First-principles data

WC predicts that KRbSiF2Cl4 (space group Cm) has an average volume per atom of 23 Å³ per atom. DFT (LDA) gives GaInSc2O6 (space group P-3m1) (remark: doubtful: it includes the strain energy of another functional's geometry) a ΔH_f of -2.8 eV atom⁻¹. DFT-HSE06 predicts that TaYN2 (space group R-3m) has a bulk modulus of 260 GPa. r²SCAN+D3(BJ)-ATM gives TiCu2BaS3Se (space group P1) an average volume per atom of 23 Å³ per atom. DFT-HSE06 gives eta-Sn4Au (space group Ccce) (uniaxially strained by -1.6% along [001]) a calculated VBM–CBM gap of 0.0 eV. DFT-r2SCAN predicts that Tl2MoNaF6 (space group Fm-3m) (remark: without LO-TO splitting) has a highest-frequency Γ mode without LO–TO splitting of 532 cm^-1. DD-r²SCANH gives I2Br (space group P1) a calculated VBM–CBM gap of 2.6 eV. rVV10 predicts that MgSc2Se4 (space group R-3m) has a directionally averaged hole effective mass (harmonic mean) of 1.362 m₀, a G_VRH of 8.73 GPa, a VRH Young's modulus of 24.08 GPa, an elastic stiffness constant C11 of 54.95 GPa and an elastic stiffness constant C12 of 29.05 GPa.